DFT results

PBEsol gives manganese substituting for iron (Mn_Fe) in Cs2RbFeF6 in Fm-3m, #225 (1/4 substitution) an energy of substitution of -0.88 eV.
HSE06 gives zinc substituting for gallium (Zn_Ga) (site 2 of 3) in La2IrPt3Ga4 in C222, #21 (1/12 substitution) (remark: doubtful: it includes the strain energy of another functional's geometry) an energy of substitution of 0.53 eV.
r²SCAN predicts that lead substituting for cadmium (Pb_Cd) in CdCN2 in R-3m, #166 (1/13 substitution) has an energy of substitution of 0.59 eV.
HSE06 gives mercury substituting for sodium (Hg_Na) in Na2AgP in Cmcm, #63 (1/16 substitution) (remark: doubtful: it includes the strain energy of another functional's geometry) an energy of substitution of 1.51 eV.
HSE06 gives indium substituting for gallium (In_Ga) (site 4 of 4) in ordered GaP0.875As0.125 in Fmm2, #42 (1/24 substitution) an energy of substitution of 0.49 eV.
PET-OMat-S (machine-learned potential) gives vanadium substituting for hafnium in HfFe4Pt in F-43m, #216 (1/4 substitution) an energy of substitution of 1.07 eV.
r²SCAN gives beryllium substituting for boron (Be_B) in Mg3BN3 in P4/mmm, #123 (1/8 substitution) an energy of substitution of 0.88 eV.
r²SCAN predicts that Al substituting for Zn (site 1 of 3) in Cd3Zn3S5Se in P1 (1 in 6) has an energy of substitution of 0.85 eV.
PET-OMat-S+D3(BJ) (machine-learned potential) predicts that germanium substituting for indium (Ge_In) in wolframite InTaO4 (1/4 substitution) has an energy of substitution of 1.66 eV.
r²SCAN+rVV10 predicts that germanium substituting for sulfur (Ge_S) in 2H-NbS2 (1/16 substitution) has an energy of substitution of 2.28 eV.
optPBE-vdW predicts that germanium substituting for antimony (Ge_Sb) (site 1 of 4) in ordered In0.75Al0.25As0.5Sb0.5 in Cm, #8 (1/8 substitution) (remark: doubtful: it includes the strain energy of another functional's geometry) has an energy of substitution of 0.65 eV.
r²SCAN predicts that Cl substituting for O in a sheet of TeO3 (1 in 24) (remark: doubtful) has an energy of substitution of 2.00 eV.
r²SCAN+rVV10 gives Tl substituting for Ge in GeAs2Te4 in R-3m (1 in 4) an energy of substitution of -0.07 eV.
PBEsol predicts that rhenium substituting for magnesium (Re_Mg) in hexagonal MgB2 (1/24 substitution) has an energy of substitution of -0.68 eV.
r²SCAN+SOC gives hafnium substituting for scandium (Hf_Sc) in ScCu6Si2 in P4/mmm, #123 (1/4 substitution) (remark: doubtful: it includes the strain energy of another functional's geometry) an energy of substitution of 0.41 eV.
HSE06 predicts that silicon substituting for arsenic (Si_As) in ordered Ga0.75Al0.25P0.5As0.5 in Amm2, #38 (1/8 substitution) has an energy of substitution of 2.16 eV.
PBEsol gives lithium substituting for niobium (Li_Nb) (5-fold site) in γ-Nb4N3 (1/20 substitution) an energy of substitution of 0.38 eV.
SevenNet-0 (machine-learned potential) predicts that Tl substituting for Al (site 2 of 3) in La2PtCu3Al4 in P-4m2 (1 in 16) has an energy of substitution of 0.89 eV.
HSE06 gives germanium substituting for aluminum (Ge_Al) in B20 PdAl (1/16 substitution) (remark: doubtful: it includes the strain energy of another functional's geometry) an energy of substitution of 0.81 eV.
r²SCAN gives boron substituting for nitrogen (B_N) in Zr8C5N3 in R-3m, #166 (1/6 substitution) an energy of substitution of 2.92 eV.
TPSS gives lead substituting for tin (Pb_Sn) (site 2 of 2) in MgGeSn2O6 in R3, #146 (1/8 substitution) (remark: doubtful: it includes the strain energy of another functional's geometry) an energy of substitution of 2.68 eV.
r²SCAN gives antimony substituting for germanium (Sb_Ge) (site 1 of 5) in Ge5Si7 in Pm, #6 (1/10 substitution) an energy of substitution of 1.14 eV.
PBEsol predicts that phosphorus substituting for selenium (P_Se) in CoSe in R3m, #160 (1/15 substitution) has an energy of substitution of -0.40 eV.
HSE06 gives lutetium substituting for yttrium (Lu_Y) (next to 2 Ir and 4 Te) in Y4IrTe3 in Cmmm, #65 (1/16 substitution) (remark: doubtful: the cells may differ in a second way, such as a distortion that only some of them made, so their differences needn't come from the stated change) an energy of substitution of 0.10 eV.
PBEsol predicts that aluminum substituting for indium (Al_In) in Pt4Pd5In4 in P-1, #2 (1/8 substitution) has an energy of substitution of -0.87 eV.
r²SCAN+SOC predicts that molybdenum substituting for tantalum (Mo_Ta) in TaCuGa2 in P4/mmm, #123 (1/8 substitution) (remark: doubtful: it includes the strain energy of another functional's geometry) has an energy of substitution of 0.59 eV.
r²SCAN+rVV10 predicts that chromium substituting for vanadium (Cr_V) in VNi3Se4 in P-43m, #215 (1/4 substitution) (remark: doubtful: the cells may be in different spin or electronic states, so their differences needn't come from the stated change) has an energy of substitution of 0.54 eV.
r²SCAN+SOC predicts that tin substituting for polonium (Sn_Po) in La4PoTe3 in Pm-3m, #221 (1/4 substitution) (remark: doubtful: it includes the strain energy of another functional's geometry) has an energy of substitution of 0.32 eV.
TM gives cadmium substituting for magnesium (Cd_Mg) in Mg4CuGa in I422, #97 (1/16 substitution) (remark: doubtful: it includes the strain energy of another functional's geometry) an energy of substitution of 0.05 eV.
r²SCAN+D3(BJ)-ATM gives selenium substituting for nitrogen (Se_N) (5-fold site) in Rb2N3I in P4/mbm, #127 (1/12 substitution) an energy of substitution of 2.04 eV.
r²SCAN gives magnesium substituting for aluminum (Mg_Al) (site 2 of 2) in Ga2AlN3 in Pm, #6 (1/8 substitution) an energy of substitution of 3.31 eV.
SevenNet-l3i5 (machine-learned potential) predicts that fluorine substituting for oxygen (F_O) (site 2 of 2) in LiLa2AuO2Te2 in P-4m2, #115 (1/8 substitution) has an energy of substitution of -0.44 eV.